Simulation summary

Compound, System, Functional, Remark, "Log10 of the reaction probability per collision from the gas (300 °C, if the layer doesn't block it)"
reaction Ru(PhEt)(chd)* → Ru(cyclo[C(CHCH3)CHCHCHCHCH])(chd)* + H* on Ru(0001) precovered with 1.3 PhEt per nm², "1.59 nm² cell, PhEt: ethylbenzene, chd: 1,3-cyclohexadiene", harmonic transition-state theory on rev-vdW-DF2, "this method missed its lab check on clean surfaces' barriers; any barrier to entering the layer is left out; may be too fast, as any rise to the separated fragments isn't counted", 0.0
elementary step BH₃* → BH₂* + H* on F-covered Mo(110) with 7.1 preadsorbed F atoms per nm², 1.12 nm² cell, harmonic transition-state theory on r2SCAN+rVV10//rev-vdW-DF2, "the same calculation in rev-vdW-DF2 missed its lab check on clean surfaces' barriers; the layer rearranges into a higher form than its reference, and a lower one may exist; any barrier to entering the layer is left out", 0.0
bond-breaking step RhCl(PF₃)₂* → Rh(PF₃)₂* + chlorine adatom on rhodium (111) with a preadsorbed NH density of 3.8 nm⁻², 1.57 nm² cell, harmonic transition-state theory on r2SCAN+rVV10//rev-vdW-DF2, "the same calculation in rev-vdW-DF2 missed its lab check on clean surfaces' barriers; the slab's lower magnetic state isn't used; may be too fast, as any rise to the separated fragments isn't counted", 0.0